DFT results

metallic rhodium (Rh) (No. 166) was studied in SOGGA, where its lowest optical phonon at the zone centre (negative if imaginary) equals 126.3 cm⁻¹.
iron aluminum germanide (Fe₆AlGe) (No. 123) was studied in GGA-PBEsol, where its lowest optical phonon at the zone centre (negative if imaginary) equals 157.1 cm⁻¹.
Within HSE, Au₂PdZn intermetallic (No. 123) is found to have a lowest optical phonon at the zone centre (negative if imaginary) of 77.05 cm⁻¹.
white tin (elemental tin) (+1% strain along the [001] axis, no transverse cell relaxation) was studied in LDA+SOC, where its lowest optical phonon at the zone centre (negative if imaginary) equals 46.76 cm⁻¹.
Within HSE12s, MoIr intermetallic (No. 65) (remark: doubtful: it relaxed to a cell whose proportions differ from the given one's by over 8%) is found to have a lowest optical phonon at the zone centre (negative if imaginary) of -100.9 cm⁻¹.
Ga7P2AsSb4 (R3m) was studied in PET-OMAD-S (machine-learned potential), where its lowest optical phonon at the zone centre (negative if imaginary) equals 27.64 cm⁻¹, its mean lattice thermal conductivity at 300 K equals 12.74 W/(m K), its lattice thermal conductivity across the c axis at 300 K equals 13.64 W/(m K), its lattice thermal conductivity along the c axis at 300 K equals 10.94 W/(m K) and its mean lattice thermal conductivity at 300 K with a single isotope of each element equals 12.94 W/(m K).
GeIrSi₃V₃ (No. 146) was studied in PET-OMat-S (machine-learned potential), where its lowest optical phonon at the zone centre (negative if imaginary) equals 120.1 cm⁻¹.
Within MACE-MPA-0 (machine-learned potential), NaIn3P2Se2 (P-4m2) is found to have a lowest optical phonon at the zone centre (negative if imaginary) of 36.58 cm⁻¹.
Within SOGGA, PtSn intermetallic (No. 194) (same cell size and shape as TiSn) (remark: doubtful: it relaxed to a cell whose proportions differ from the given one's by over 8%) is found to have a lowest optical phonon at the zone centre (negative if imaginary) of 53.17 cm⁻¹.
Li2RbPS4 (I-42m) was studied in PET-OMat-S (machine-learned potential), where its lowest optical phonon at the zone centre (negative if imaginary) equals 66.93 cm⁻¹.
Within r²SCAN, Co₂PSiY (No. 107) is found to have a lowest optical phonon at the zone centre (negative if imaginary) of 173.0 cm⁻¹.
Mg₃Ga intermetallic (No. 221) was studied in PET-OMat-S (machine-learned potential), where its lowest optical phonon at the zone centre (negative if imaginary) equals 128.1 cm⁻¹.